partially Br-exchanged AlN(10-10) (4.3 OH per nm² replaced by Br), originally with one OH on each top Al and one H on each top N, reaction OH(surface) + HBr(g) → Br(surface) + H2O(g), 0.93 nm² cell by RPBE//r2SCAN+rVV10 (remark: not checked against measurements; the starting surface has a lower form) -> ΔE_r averaged over coverage from 0 to this value 0.12 eV, mean reaction energy between 2.2 nm⁻² and this coverage 0.24 eV
polar orthorhombic (Pca21) Hf0.5Zr0.5O2 with Ba on 3.12% of the cation sites and compensating vacancies on 1.56% of the O sites, clamped to the polar phase's (001) plane at -1% biaxial strain, in its own lowest orientation, one quasi-random Zr16Hf15BaO63 cell by DFT-LDA (remark: not checked against measurements) -> ΔE relative to the polar Pca2_1 film 0.0 meV per formula unit
monoclinic O2Zr [P2_1/c, #14], N–Sr defect pair (NO–SrZr), charge +2, spin 1/2, on the O site with 3 Zr at a mean 2.09 Å, about C1 symmetry, nucleus: Sr with 7 O at 2.28 to 3.05 Å, part of the defect, 3.39 Å from the atom with the most spin by PBEsol on HSE06 geometries -> ⁸⁷Sr quadrupolar coupling constant C_Q 125 MHz, N↑ − N↓ in the atom's Voronoi cell 0.002 electrons
HF-modified α-Al2O3(1-102) (1.6 molecules/nm² adsorbed on the bare surface), 1.22 nm² cell by HSE06//r2SCAN+rVV10 -> vacuum potential energy step change from the unmodified surface, relative to the deep-slab potential 0.61 eV
Si–O bond breaking by H2O in aqueous solution for Si(CH2OH)(OH)2–OSiH3, a cluster model of a low-k dielectric film or silane monolayer, 3 further explicit waters, in pure water, associative path by LC-ωPBE-D3(BJ)/SMD//B3LYP-D4 (remark: this method missed its lab check; in ωB97M-V/SMD it lies below a neighboring minimum, so is no barrier from that side) -> G_rel of the 1st TS (Si–O formation with 2-fold H transfer, 25 °C, separated reactants as reference) 76.3 kJ mol⁻¹, Gibbs free energy of TS2 (Si–O bond cleavage with H transfer) relative to the separated reactants at 25 °C 77.8 kJ mol⁻¹
non-crystalline Nb2O5, reaction Nb-O + CH3OH → Nb-OCH3 + H-O of one molecule with one Nb-O bond, at one 3.39 Å bond picked for a low transition state, with the attacked Nb bonded to 5 O, and the leaving O to 2 Nb at angles of 113° and 134° to the bond by r2SCAN on r2SCAN+rVV10 geometries (remark: barely checked against measurements; a learned potential made the glass; other bonds change too; probably about 0.2 eV too low, to judge by coupled cluster on molecules; the search is unsure in glasses with a metal; the attacked bond doesn't fully break; counted from a lower form of the glass) -> barrier height ΔE‡ relative to the infinitely separated molecule and glass 0.00 eV
zircon-type HfO4Si, La–H defect pair (La_{Hf}–H_{i}), in its lowest form at each charge by HSE (remark: the supercell may bias an open shell's anisotropy; not checked against measurements) -> algebraically smallest eigenvalue of P_ij, the elastic dipole tensor, in the +1 charge state with E_F at the valence-band edge (positive if the crystal expands) 22.6 eV, median eigenvalue of P_ij for q = +1 and E_F = E_v (positive = lattice expansion) 28.8 eV, P_max(q = +1, E_F = E_VBM), largest eigenvalue of the elastic dipole tensor (positive = expansion) 33.1 eV
F in fcc Cu (at the Σ7 (321)[-111] STGB), substituting for Cu, 1.05 solute atoms per nm² by LAK + Landauer transport (remark: the same calculation in r2SCAN missed its lab check on pure metals' clean boundaries; may not be converged) -> Δγ_GB (specific resistance change from the clean GB) 0.087 fΩ m², ASR (area-specific resistance) 0.249 fΩ m², mean electron reflection probability 22.2 %, Landauer conductance per unit cross-sectional area 0.8886 ×10¹⁵ S/m²